{"compound": "gas-phase proton-transfer reaction WO(NH₂)₃F + NH₃ → WO(NH₂)₄ + HF", "method": "ωB97X-D3(BJ)", "first reactant's reacting W–F bond length [Å]": 1.97, "BO_Mayer(W–F) of the reacting bond in reactant 1": 0.73, "Hirshfeld atomic charge on tungsten in reactant 1 [e]": 0.78, "H–N bond length (reacting bond, second reactant) [Å]": 1.01, "MBO of the reacting H–N bond in reactant 2": 1.00}
{"compound": "intermediate in the gas-phase ligand metathesis WOF₄ + BCl₃ → WOClF₃ + BCl₂F", "system": "singlet, with both the old and the new bonds", "method": "ωB97X-D3(BJ)", "distance between the W and F atoms whose bond is broken in the reaction [Å]": 2.05, "W-F Mayer bond order (bond broken by the reaction)": 0.48, "distance between the B and Cl atoms whose bond is broken in the reaction [Å]": 1.92, "B-Cl Mayer bond order (bond broken by the reaction)": 0.88, "W-Cl internuclear distance for the bond formed in going from reactants to products [Å]": 2.64, "Mayer bond order for the tungsten–chlorine bond established in the course of the reaction": 0.42}